Q: What does optB88-vdW on rev-vdW-DF2 geometries give for an ordered monolayer of the silanetriol C7H10O3Si (O-H* + R-Si(OH)3 → O-Si(OH)2R* + H2O, R = benzyl) on 4H-SiC(0001), with one OH on each top Si atom (3.49 molecules per nm², 2 per cell) (remark: not checked against measurements; on the hexagonally stacked one of this polytype's two terraces; the silanes aren't cross-linked)?
A: The energy change per molecule on reaction of the gas with the uncoated surface (negative if energy is released) is -1.03 eV.

Task: estimate the rev-vdW-DF2 result for the reaction AlH(EtCp)* → AlH* + (EtCp)* on Al/Ru-terminated RuAl(110).
Answer: TS Al···C distance (bond cleavage) 2.71 Å, imaginary frequency of the transition state (magnitude, rigid slab) 227 1/cm, Q_ads^TS (Bader, net) 0.16 e and ZPE difference between transition state and initial state -0.02 eV

Task: estimate the optB88-vdW on rev-vdW-DF2 geometries result for an ordered monolayer of the amine C10H6F17N (R-NH2 → RNH2*, R = 1H,1H,2H,2H-perfluorodecyl) on Ag(111) (clean surface) (2.32 molecules per nm², 1 per cell) (remark: this kind of calculation missed its lab check; such changes were mostly too negative; noisy by about 0.05 eV).
Answer: work function change upon coating -0.90 eV

Task: estimate the rev-vdW-DF2 result for a 6-layer stack of BN in Ab Ca Bc Ca Ab Bc stacking (sites lettered from the bottom, anions in capitals) (remark: not checked against measurements).
Answer: lattice parameter fixed to that of the isolated monolayer 2.509 Å, dipole potential step (upper vacuum relative to lower vacuum) 141.8 mV and out-of-plane 2D polarization (positive upward) 1.256 pC/m

Task: estimate the DFT (r2SCAN) result for an O atom (bonded to 2 In and 1 Zn; 2.65 Å from the defect) at interstitial H (charge -1; as H on metal; nearest metals In at 1.9 Å, In at 2.0 Å, Zn at 2.5 Å, In at 3.0 Å and In at 3.6 Å) in a-InGaZnO (In:Ga:Zn = 10:1:1) (remark: such values missed their lab check; a learned potential made the glass; usually not the lowest form at this charge).
Answer: ¹⁷O quadrupole coupling constant (C_Q) -5.14 MHz and electric-field-gradient (EFG) asymmetry η 0.57

Task: estimate the LAK on r2SCAN geometries result for an O atom (bonded to 3 Ga; 3.04 Å from the defect) at an O vacancy (charge +2; the missing O was bonded to 3 Ga; nearest metals Ga at 2.0 Å, Ga at 2.5 Å, Ga at 3.1 Å, Ga at 3.5 Å and Ga at 3.5 Å) in amorphous Ga-Zn oxide (Ga:Zn = 2:1) (remark: such values missed their lab check; a learned potential made the glass).
Answer: ¹⁷O quadrupole coupling constant (C_Q) 5.88 MHz

Task: estimate the rev-vdW-DF2 result for Mo on W's site in free-standing monolayer WS2 (2H) under 4% biaxial tension.
Answer: ground-state charge for electron chemical potential at midgap 0.00 e

Q: What does DFT (r2SCAN) give for Pd₂Si in P6̄2m (Fe2P-type structure, in tension along [10-10], other stresses relaxed) (remark: past the first instability in r2SCAN)?
A: The true stress σ at a tensile strain of 5% is 5.14 GPa, the true stress σ at a tensile strain of 7.5% is 7.05 GPa, the true stress σ at a tensile strain of 10% is 8.69 GPa, the true stress σ at a tensile strain of 12.5% is 9.33 GPa, the true stress σ at a tensile strain of 15% is 10.1 GPa and the true stress σ at a tensile strain of 17.5% is 11.1 GPa.

Task: estimate the r2SCAN+rVV10 result for S on Te's site in free-standing monolayer GaTe.
Answer: ground-state charge for electron chemical potential at midgap 0.00 e

Task: estimate the one-shot HSE06 on r2SCAN+rVV10 orbitals and geometries result for a free-standing (001) slab of polar orthorhombic (Pca21) ZrO₂ with 6 cation layers (polar axis c, with 2 × (OH⁻ added on the positive face and H⁺ added on the negative face) per 27 Å² cell, faces named by its polarization as cut) (remark: not checked against measurements; the film left that phase as it relaxed, and what it became depends on the search; rough, as the bare film leaves this phase).
Answer: energy of reaction of the pristine film with H₂O, per charge pair formed on its faces (negative if exothermic) -1.764 eV

Q: What does DFT (r2SCAN) give for an O atom (bonded to 2 Ga and 1 Zn; to 1 Ga and 3 Zn without the defect; 2.83 Å from the defect) at interstitial H (charge -1; as H on metal; nearest metals Ga at 1.5 Å, Ga at 2.7 Å, Ga at 2.8 Å, Ga at 3.2 Å and Zn at 3.3 Å) in reduced-density amorphous InGaZnO₄ (ρ = 5.53 g cm⁻³) (remark: such values missed their lab check; a learned potential made the glass; usually not the lowest form at this charge; includes a lasting rearrangement of the glass)?
A: The ¹⁷O quadrupole coupling constant (C_Q) is 3.18 MHz and the electric-field-gradient (EFG) asymmetry η is 0.37.

Task: estimate the DFT (r2SCAN) result for Ge solute at the (213̄1) twin boundary in hexagonal close-packed Ru (one solute atom per 0.93 nm²) (remark: only its sign was checked against measurements; the host has moments that may be an artifact).
Answer: change in ideal work of separation per segregant atom, Rice-Wang thermodynamic model, segregant at its most favourable site on either fracture surface (negative if embrittling) -1.45 eV and ΔW_sep per unit area with the solute on its preferred fracture surface, at the most stable site -0.25 J m⁻²